compound	symmetry	case	method	trap level Et − Ev (2+/+) [eV]	trap depth Ec − Et (2+/+) [eV]	trap level Et − Ev (+/0) [eV]	donor ionization energy (+/0) [eV]	trap level Et − Ev (0/2-) [eV]	trap depth Ec − Et (0/2-) [eV]
WO8P2	C2/m	native oxygen interstitial	HSE06 hybrid DFT	0.31	3.28	1.25	2.34	3.08	0.52